## decomposition of AlH3(N(CH3)3)* into AlH2(N(CH3)3)* and H* on Ru(0001) with a preadsorbed F layer of 11.8 nm⁻², slab cell with a surface area of 1.02 nm²
harmonic transition-state theory on optB88-vdW//rev-vdW-DF2 results
remark: the same calculation in rev-vdW-DF2 missed its lab check on clean surfaces' barriers; the saddle has no imaginary mode on a rigid slab; any barrier to entering the layer is left out; the saddle is mainly another motion than the bond's breaking; may be too fast, as any rise to the separated fragments isn't counted
log10 of the reaction probability per collision from the gas (300 °C, if the layer doesn't block it): 0.0

## amorphous Ga-Zn-O with Ga:Zn = 1:1, O atom (bonded to 1 Ga and 2 Zn at 1.80 to 1.95 Å) (the 2nd highest in coupling of 3 such), non-defective cell, melt-quench realization 6
LAK on r²SCAN geometries results
remark: such values missed their lab check; a learned potential made the glass
quadrupole coupling C_Q of ¹⁷O: 4.40 MHz

## otherwise H-terminated Si(110), reaction Ge2H5* + H* → GeH2* + GeH4(g) (elimination from an adsorbed fragment; the group's GeH3 leaves with the other site's H, and its Ge atom bonds to that site) at two bonded surface atoms (Si-Ge2H5 and Si-H), A_cell = 1.25 nm²
HSE06-D3(BJ)//r²SCAN+rVV10 with a CCSD(T) cluster correction results
remark: not checked against measurements; a higher saddle may lie on the way; the saddle covers only part of the step
activation barrier: 2.98 eV
reverse barrier (from the adsorbed products): 1.20 eV

## an extra O atom in amorphous TiSi, in one cell, at the most stable site, with nearby atoms Ti 1.99, Ti 2.01, Ti 2.01, Ti 2.03 Å away, without zero-point energy
RPBE on rescaled r²SCAN geometries results
remark: not checked against measurements; a site's energy may be too low, if the glass itself settled; a most stable site has a host atom moved to another place, and a lower one may have been missed; a learned potential made the glass
solution energy at the most stable site (per atom, from triplet O2 gas): -3.43 eV

## AlAs (aluminium arsenide) (F-43m), As on the Al sublattice at the As-terminated core of the 60° perfect dislocation, Burgers vector 1/2⟨110⟩, line along ⟨110⟩, glide plane (111), core structure: glide set, with a 5/7 ring and a single period, one defect per 16.1 Å of line
r2SCAN results
remark: this method missed its lab check in Si; includes the potential of a charged line, which depends on the cell
binding energy to the dislocation (positive if they attract, Fermi level at mid-gap, charge +2 at the core and +1 in the bulk): 0.67 eV
binding energy to the dislocation (positive if they attract, charge +2): 1.18 eV
binding energy to the dislocation (positive if they attract, charge +1): 0.75 eV

## gaseous AlCp, name: (cyclopentadienyl)aluminium
binary-encounter-Bethe (BEB) theory on G0W0 levels//ωB97X-D3(BJ) results
remark: not checked against measurements
electron energy at the peak of the ionization cross section: 64 eV

## ZnTe (F-43m), P on Te's site, charge -1, no free-carrier scattering, 1e20 defects/cm³, 300 K, relaxation-time approximation
r²SCAN + T-matrix and Boltzmann transport results
remark: this method missed its lab check on dopants that give free carriers; the defect's scattering is probably a little low
phonon frequency (below which 50% of the heat is carried): 0.93 THz
phonon mean free path (below which 50% of the heat is carried): 420 nm

## HfZrO4 (hafnium zirconate) (Pc), C–Ti complex (C_O–Ti_Hf), polar orthorhombic phase, Hf and Zr in alternate (001) planes, charge -2, on the O site with 2 Hf at 2.12 to 2.24 Å and 2 Zr at 2.15 to 2.26 Å, atom: C with 1 Ti at 1.88 Å, 2 Zr at 2.16 to 2.21 Å and 1 Hf at 2.21 Å, part of the defect
r2SCAN results
Bader charge of C (ground state): -1.60 e

## H2 on aminated monoclinic-phase HfO2(001), 3.8 μ₂-NH2 and 3.8 μ₂-OH per nm², non-dissociative adsorption, θ = 0.95 nm⁻²
r²SCAN+rVV10 results
remark: the surface is metastable, as it has a lower form
deformation energy of the surface: 0.00 eV
deformation energy of the adsorbate: 0.00 eV
interaction energy of the deformed adsorbate and surface: -0.13 eV
nonlocal dispersion term of the adsorption energy: -0.06 eV
zero-point energy change on adsorption: 0.08 eV
highest harmonic wavenumber of the adsorbate: 4312 cm-1

## alpha-aluminium oxide (R-3c), In substituting for Al, total spin moment of 0 μB in the 0 charge state and 1 μB in the -1 charge state
HISS results
remark: one charge is never the lowest (negative U)
mass-weighted displacement ΔQ between the charge states (0/-1): 2.69 amu^½ Å
largest displacement of an atom between the charge states (0/-1): 0.20 Å

## (Zn, Ge) co-doped layered hexagonal AlN with 8.33% Zn and 8.33% Ge on the cation sites, layers held flat, zero stress, one Al40Zn4Ge4N48 special quasirandom structure (SQS)
LDA results
remark: not checked against measurements
lattice constant a: 3.280 Å
lattice constant c: 4.190 Å

## Si dangling bond (backed by three O) with Al in place of the Si near the interface of SiO2 on Si0.5Ge0.5(001) strained to Si, 3.2 Å into the a-SiO2 from interface 2
HISS results
remark: one site in one model; a hybrid's energy for a metal is a doubtful reference; not checked against measurements
passivation reaction energy (negative if exothermic) exchanging atoms with fcc Al and Si (Fermi level at mid-gap of Si0.5Ge0.5): -2.28 eV

## dissociation of adsorbed AlCl2I into AlCl2* and I* on Al-terminated Ni2Al3(10-11)
RPBE//rev-vdW-DF2 results
remark: this method puts whole depositions too far uphill
reaction energy (each species adsorbed separately): -0.14 eV

## F-43m InSb containing 4.5×10²⁰ cm⁻³ of Sn_In defects (3.12% of In sites), regular array of uncharged dopant atoms, r2SCAN+rVV10-optimized cell of the undoped host, spin-orbit effects omitted
LAK on r²SCAN geometries results
remark: not checked against measurements
band velocity relative to the undoped band's (corrected for the array's band folding, at the Fermi surface): 1.07
spectral weight kept by the unfolded band (at the Fermi surface): 95 %
share of the band on Sn (at the Fermi surface): 8.6 %
share of the band on the replaced atom before doping (at the Fermi surface): 1.6 %

## an intermediate of the gas-phase ligand exchange Co(acac)2 + AlH(CH3)2 → CoH(acac) + Al(acac)(CH3)2, quartet, with both the old and the new bonds; acac: acetylacetonate
ωB97X-D3(BJ) results
Al-O distance (bond that the reaction forms): 1.85 Å
Al-O Mayer bond order (bond that the reaction forms): 0.58

## 5-atom rhenium nucleus on the clean MgO(100) surface, energetically best arrangement flat on the substrate
r²SCAN+rVV10 results
remark: the flat form isn't level
shortest Re-Re distance within the cluster: 2.30 Å
shortest distance to a surface O atom: 2.09 Å
net Bader charge on the cluster: -0.57 e
net Hirshfeld spin moment on the cluster: 0.7 μB
adhesion energy against the free cluster frozen in this shape (positive if bound): 5.45 eV